Calculated properties

gaseous Hf(OMe)4(NCMe) (name: (acetonitrile)tetramethoxohafnium) was studied in binary-encounter-Bethe (BEB) theory on G0W0 levels//ωB97X-D3(BJ) (remark: not checked against measurements), where its total EI cross section (10 eV) equals 0.250 Å², its total EI cross section (12 eV) equals 1.78 Å², its total EI cross section (15 eV) equals 4.49 Å², its total EI cross section (20 eV) equals 11.2 Å², its total EI cross section (30 eV) equals 21.0 Å² and its total EI cross section (50 eV) equals 29.6 Å².
Within binary-encounter-Bethe (BEB) theory on G0W0 levels//ωB97X-D3(BJ), gaseous AsH2Me (name: methylarsine) (remark: not checked against measurements) is found to have a total EI cross section (10 eV) of 0.0614 Å², a total EI cross section (12 eV) of 0.474 Å², a total EI cross section (15 eV) of 1.60 Å², a total EI cross section (20 eV) of 3.67 Å², a total EI cross section (30 eV) of 6.38 Å² and a total EI cross section (50 eV) of 8.14 Å².